HSE06 hybrid DFT predicts that substitutional Ti on the Al site paired with H at an interstitial site in wurtzite aluminium nitride (charge -1, spin 1/2, about Cs symmetry, nucleus: N with 3 Al at 1.85 to 1.86 Å and 1 Ti at 2.13 Å, 2.13 Å from the atom with the most spin) has a principal ¹⁴N hyperfine value (smallest in size) of -0.32 MHz, a principal ¹⁴N hyperfine value (middle in size) of -2.83 MHz, a principal ¹⁴N hyperfine value (largest in size) of -3.51 MHz and a core-polarization part of the isotropic ¹⁴N hyperfine coupling of -0.36 MHz. RPBE on rescaled r²SCAN geometries predicts that cleavage along a (0001) plane doped with V at Ru sites in hexagonal ruthenium metal (space group P63/mmc, #194) (3.95 V atoms/nm² (1 per 4 primitive surface cells), charge-neutral supercell, cleaved between atomic layers 2.13 Å apart) (remark: the same calculation in r2SCAN missed its lab check; may be of another magnetic state) has a change in the relaxed work of separation per V atom (its segregation energy from the crystal to the new surface, negative if it embrittles) of 0.09 eV and a relative change in the relaxed work of separation (from the pure crystal's) of 1.1 %. HSE06 hybrid DFT gives Mn on Si's site in 4H-SiC (space group P63mc) (4H polytype, quasi-cubic (k) Si site, charge -1, 4 unpaired electrons) (remark: its small supercell probably lowers the symmetry; rough, as its electronic state depends on the k-points) a distance from Mn to C (the nearest C) of 2.01 Å, a stretching force constant between Mn and C (the nearest C) of 7.1 eV/Å², a distance from Mn to C (the 2nd to 3rd nearest C) of 2.01 Å, a stretching force constant between Mn and C (the 2nd to 3rd nearest C) of 8.5 eV/Å², a distance from Mn to C (the 4th nearest C) of 2.03 Å and a stretching force constant between Mn and C (the 4th nearest C) of 8.3 eV/Å². transition-state theory on PBEsol with r²SCAN+rVV10's prefactor gives a Pt monomer at a close-packed step on Ir(100) (remark: the same calculation in r2SCAN+rVV10 missed its lab check on barriers; the prefactor is assumed, and may be tenfold off) a rate per path of descending the step by exchange (25 °C) of 5.1e-17 s⁻¹, a rate per path of descending the step by exchange (100 °C) of 2.9e-11 s⁻¹, a rate per path of descending the step by exchange (250 °C) of 0.00010 s⁻¹ and a rate per path of descending the step by exchange (400 °C) of 0.43 s⁻¹. HISS gives a near-interface V_O–S defect in the o-Hf0.5Zr0.5O2(100)/a-SiO2 stack (0.3 Å deep in the o-phase Hf0.5Zr0.5O2, relative to interface 1) (remark: one site in one model; shallow levels aren't counted; the passivant doesn't stay bonded at the defect; the defect moves or rebonds away from this site; includes a wider rearrangement of the stack; a more oxidized form may be more stable; a charge that is stable in HSE06 wasn't tried in r2SCAN; its depth differs with its charge) a stable charge with the Fermi level at the VBM of orthorhombic Hf0.5Zr0.5O2 of 6 e and a stable charge with the Fermi level at the CBM of orthorhombic Hf0.5Zr0.5O2 of -1 e. r²SCAN on HSE06 geometries predicts that substitutional Ca on the Al site paired with substitutional Zr on the Al site in alpha-aluminium oxide (charge +1, spin 1/2, about C1 symmetry, nucleus: Al with 6 O at 1.85 to 1.98 Å, 1.87 Å from the atom with the most spin) (remark: the isotropic part lacks core polarization) has an isotropic ²⁷Al hyperfine coupling a of -11.2 MHz and an axial ²⁷Al hyperfine coupling b (A∥ = a + 2b) of 0.65 MHz. ωB97M-V//r²SCAN+rVV10 predicts that the reaction Ge(acac)* + Hacac(g) → Ge(acac)2* + H* (on O) at a top Ge atom (originally bonded to 5 O) on clean rutile GeO2(110) surface (1.43 nm² slab cell) (remark: not checked against measurements; a state may be metastable; sensitive to the slab's thickness) has a reaction energy of the ligand's uptake of 0.03 eV. HSE06 on r²SCAN geometries predicts that an O atom (bonded to 4 Zn; 3.35 Å from the defect) at an O vacancy (charge 0; the missing O was bonded to 4 Zn; nearest metals Zn at 1.6 Å, Zn at 1.7 Å, Zn at 1.7 Å, Zn at 2.0 Å and Zn at 3.1 Å) in amorphous Ga-Zn mixed oxide with a molar Ga-to-Zn ratio of 1:5 (remark: such values missed their lab check; a learned potential made the glass) has a quadrupole coupling C_Q of ¹⁷O of 2.67 MHz.